Simulation summary

| compound | symmetry | case | functional | remark | result |
|---|---|---|---|---|---|
| rutile (TiO<sub>2</sub>) | - | neutral O vacancy, periodic cell with 24 atoms | revPBE | doubtful: the moment doesn't fit the electron count, so bands are partly filled on this k-mesh | M<sub>tot</sub> per cell 1.633 μB; largest single-site spin moment (m<sub>max</sub>) 0.267 μB |
| ZrSeTe | - | Y replacing Zr in a sheet, doped with 25% yttrium | SCAN | - | work function φ 5.72 eV |
| LaSe | - | (110) film, about 8 Å thick, with Pb for the outermost La | WC | - | work function φ 3.68 eV |
| hexagonal Rb3Sb | P63/mmc | (0001) surface, 22.3 Å film | PW91 | doubtful: it includes the strain energy of another functional's geometry | surface formation energy 0.22 J/m2 |
| orthorhombic GaAl<sub>4</sub>P<sub>5</sub> | Imm2 | (100) surface plane, 7.8 Å slab | HSE06@PBE | - | calculated bandgap energy 2.18 eV |
| tetragonal SnSiO<sub>4</sub> | P-42<sub>1</sub>m | (100) surface plane, 6.7 Å slab | GGA-PBEsol | - | average nearest-neighbor distance ⟨d<sub>NN</sub>⟩ 1.790 Å; distance between the top and bottom atomic planes of the slab 6.514 Å; min. internuclear distance 1.686 Å |
| Zr3NbN4 | Cmmm | S substituting for N (next to 1 Nb and 5 Zr), 1 in 16 | GGA-PBEsol | - | cell parameter a 6.424 Å; b lattice parameter 9.107 Å; lattice parameter c 3.224 Å; doped-site bond distance d<sub>avg</sub>, averaged over the 6 nearest neighbours 2.454 Å; volumetric strain based on volume per atom 3.024 % |
| rhombohedral ScAlO<sub>3</sub> | R3c | - | GGA-PBE | - | directionally averaged hole effective mass (harmonic mean) 1.114 m0; alloy formation enthalpy from the R-3c parent compounds Sc<sub>2</sub>O<sub>3</sub> and Al<sub>2</sub>O<sub>3</sub> 33.09 meV per atom |
| Ni<sub>3</sub>Fe | - | thin film exposing the (111) face, ≈10 Å thick, Ni → Pd substitution at the outermost Ni sites | LDA (VWN) | - | net magnetic moment μ 1.09 Bohr magnetons per atom |
| trigonal TiOsP | P31m | neutral Ti vacancy, relative to the pure elements, supercell of 27 atoms | MACE-MPA-0 (machine-learned potential) | - | ΔE<sub>f</sub> 2.81 eV |
| orthorhombic TaW<sub>2</sub>Si<sub>6</sub> | Fmmm | (001) surface plane, 6.9 Å slab | GGA-PBE | - | calculated bandgap energy 0.00 eV |
| rhombohedral CdZnSn<sub>2</sub>O<sub>6</sub> | R3 | In replacing Sn (site 2 of 2), 1 of 8 replaced | PBE+D3 | - | M<sub>tot</sub> per cell 0.999 μB; largest single-site spin moment (m<sub>max</sub>) 0.108 μB |